* α-quartz SiO2(0001) with 9.7 geminal silanols per nm², band of the Si-O stretch of OH bonded to Si (mixed with the motion of the slab's own bonds; the lower in wavenumber of 2 such; one mode per cell), 1.4 nm² cell: r2SCAN+rVV10 (remark: not checked against measurements; less sure, as it couples to atoms that were held) IR intensity per cell with the field normal to the surface 430 km/mol
* otherwise H-terminated Si(110), band of the bend of SiH bonded to three Si (4 modes per cell) at the reacting site before the step Si2H5* → SiH* + SiH4(g) (at two bonded surface atoms (Si-Si2H5 and Si-H)), 1.3 nm² cell: r2SCAN+rVV10 (remark: not checked against measurements; this method's intensities are noisy on Si and Ge, and weak ones by twofold or more) IR intensity per cell with the field normal to the surface 3.5 km/mol
* β-Si<sub>3</sub>N<sub>4</sub>(0001) (NH<sub>2</sub>: 6.0 nm⁻², NH: 6.0 nm⁻²), band of the Si-N stretch of NH2 bonded to Si (mixed with the motion of the slab's own bonds; bend of NH bonded to two Si; one mode per cell) at the reacting site after the step N-HfCl3* + NH3 → N-HfCl2(NH2)* + HCl (earlier: HfCl4 binds at N-H and loses Cl as HCl), 1.5 nm² cell: GGA-PBEsol (remark: not checked against measurements; the product may have lower forms; rough, from few k-points) integrated IR absorption intensity per cell, summed over both in-plane polarisations 10 km/mol
* clean Si0.5Ge0.5(001)-2×1, band of the symmetric Si-Cl stretch of Cl bonded to Si (mixed with the Si-Si stretch of SiH bonded to two Cl and Si; one mode per cell) at the reacting site after the step SiH2Cl2(g) → SiHCl2* + H* (at the two atoms of one dimer (bare Si and bare Si)), 2.5 nm² cell: rev-vdW-DF2 (remark: not checked against measurements; the product may have lower forms) IR intensity per cell with the field normal to the surface 18 km/mol
* AlN(10-10) passivated with one NH<sub>2</sub> group on every outermost Al and one H atom on every outermost N, band of the antisymmetric C-H stretch of CH3 bonded to N (the lower in wavenumber of 2 such; one mode per cell) at the reacting site after the step N-H* + Hf(NEtMe)4 → N-Hf(NEtMe)3* + HNEtMe, 0.9 nm² cell: rev-vdW-DF2 (remark: not checked against measurements; the product may have lower forms) IR intensity per cell with the field normal to the surface 32 km/mol
* GaN(10-10), with one F on each top Ga and one H on each top N, band of the antisymmetric Ga-N stretch of NH bonded to three Ga (mixed with the skeletal bend at NH bonded to three Ga; skeletal bend at Ga bonded to F and three N; 11 modes per cell), 1.0 nm² cell: r2SCAN+rVV10 (remark: not checked against measurements; less sure, as it couples to atoms that were held) IR intensity per cell with the field normal to the surface 0.8 km/mol
* amorphous InGaZnO<sub>4</sub> slab bearing 6.9 OH per square nanometer of surface, band of the bend of OH bonded to two Zn (mixed with the Ga-O stretch of OH bonded to Ga; the 3rd highest in wavenumber of 3 such; one mode per cell), 1.2 nm² cell: r2SCAN+rVV10 (remark: not checked against measurements; one small patch, and a learned potential made the glass) IR intensity per cell with the field normal to the surface 24 km/mol
* hydroxylated α-Al<sub>2</sub>O<sub>3</sub>(0001) with a bridging OH density of 15.3 nm⁻², band of the O-H stretch of hydrogen-bonded OH bonded to two Al (one mode per cell) at the reacting site after the step O-HfCl3* + H2O → O-HfCl2(OH)* + HCl (earlier: HfCl4 binds at O-H and loses Cl as HCl), 1.4 nm² cell: GGA-PBEsol (remark: not checked against measurements; the product may have lower forms; rough, from few k-points) integrated IR absorption intensity per cell, summed over both in-plane polarisations 230 km/mol
* hydroxylated m-HfO<sub>2</sub>(001) (7.6 μ-OH per nm²), band of the O-H stretch of hydrogen-bonded OH bonded to two Hf (3 modes per cell) at the reacting site before the step O-H* + HfCl4 → O-HfCl3* + HCl, 1.1 nm² cell: r2SCAN+rVV10 (remark: not checked against measurements) IR intensity per cell with the field normal to the surface 12 km/mol
* Ge(100)-(2×1), with one OH and one H on each dimer, and every OH on the same side of the row, band of the umbrella of CH3 bonded to N (6 modes per cell) at the reacting site after the step O-H* + Hf(NMe2)4 → O-Hf(NMe2)3* + HNMe2, 1.3 nm² cell: GGA-PBEsol (remark: not checked against measurements; the product may have lower forms) IR intensity per cell with the field normal to the surface 3.3 km/mol
* hydroxylated wurtzite ZnO(0001), with 5.6 bridging OH per nm², band of the bend of OH bonded to three Zn (the lower in wavenumber of 2 such; one mode per cell), 1.1 nm² cell: r2SCAN+rVV10 (remark: not checked against measurements; the slab has an unscreened polarization field) IR intensity per cell with the field normal to the surface 0.1 km/mol
* clean Si0.25Ge0.75(001)-2×1, band of the rock of SiH3 bonded to Si (2 modes per cell) at the reacting site after the step Si2H6(g) → Si2H5* + H* (at the two atoms of one dimer (bare Si and bare Si)), 2.5 nm² cell: rev-vdW-DF2 (remark: not checked against measurements; the product may have lower forms) IR intensity per cell with the field normal to the surface 4.4 km/mol